First-principles data

monoclinic ordered WS1.25Te0.75 (space group Cm, monoclinic), (100) plane strained biaxially by -1.2%; PBE+D3(BJ); harmonic mean of the directional hole effective masses: 1.767 m₀; E_strained − E_unstrained: 4.253 meV/atom; mean in-plane normal stress in the tension-positive convention: -2.879 GPa
GaAlAsSb (space group R3m), at 1 GPa; PBE; harmonic mean of the directional hole effective masses: 0.097 m₀